Computed values

1. Ge5Si7 (P3m1): PBE0@PBE calculated widest band gap in the vicinity of the Fermi level 1.612 eV, calculated energy gap between occupied and unoccupied states 1.612 eV
2. tetragonal rutile VO₂, (100) slab, 6.8 Å film: DFT-LDA (remark: doubtful) shortest interatomic distance d_min 1.737 angstrom